DFT results

With DFT (LDA), we obtain for Ba-alloyed rock-salt SrO containing 4 Ba in place of Sr per 16 formula units (one quasi-random cell, stress-free, space group P1, pseudocubic axes a ≤ b ≤ c) (remark: the same calculation in PBEsol on the r2SCAN+rVV10 structure missed its lab check) an optical dielectric constant ε_opt (E ∥ a) of 4.00, a high-frequency dielectric constant along b of 4.00 and an ε∞ along c of 4.01. With DFT (LDA), we obtain for rock-salt MgO with 2 Ti for Mg and 2 Mg vacancies in 16 formula units (lowest arrangement found, stress-free, space group C2/m, pseudocubic axes a ≤ b ≤ c) (remark: the same calculation in PBEsol on the r2SCAN+rVV10 structure missed its lab check) an optical dielectric constant ε_opt (E ∥ a) of 3.74, a high-frequency dielectric constant along b of 3.68 and an ε∞ along c of 3.60.